optB88-vdW gives a Mn substitutional on Rh in RhKSe2 (space group R3m, No. 160) (25% Mn) a computed electronic gap between occupied and empty levels of 0.000 eV.
PBEsol gives a C substitutional on N (site 3 of 8) in InSc5Y2N8 (space group R3m, No. 160) (1 in 24) (remark: doubtful: the moment doesn't fit the electron count, so bands are partly filled on this k-mesh) a computed electronic gap between occupied and empty levels of 0.000 eV.